| Formula | System | Theory | Remark | ¹¹⁵In NMR quadrupolar coupling parameter C_Q [MHz] |
|---|---|---|---|---|
| amorphous InGaZnO4 (cooled at 270 K/ps) | In atom (bonded to 6 O; 3.86 Å from the defect) at an O vacancy (charge 0; the missing O was bonded to 1 In, 1 Ga and 2 Zn; nearest metals Ga at 1.5 Å, Zn at 1.8 Å, In at 2.3 Å, Zn at 2.6 Å and Ga at 3.4 Å) | HSE06 on r²SCAN geometries | such values missed their lab check, which had only other elements; a learned potential made the glass; the structure isn't a minimum in HSE06; includes a lasting rearrangement of the glass | 149 |